Th (111)/TaTe2 (20-1) interface; r²SCAN+rVV10; ideal work of separation: 1.92 J m-2; shortest interatomic distance across the interface: 3.16 Å; interfacial contact potential: -1.36 eV